Rb3CuCd2F9 (C2/m); r2SCAN+U; maximum sphere-projected spin moment 0.81 μ_B
C9H4MnN2O4 (P21/c); r2SCAN+rVV10; maximum sphere-projected spin moment 4.06 μ_B; energy by which the best altermagnetic configuration is favored over the best non-altermagnetic one -0.3 meV per magnetic atom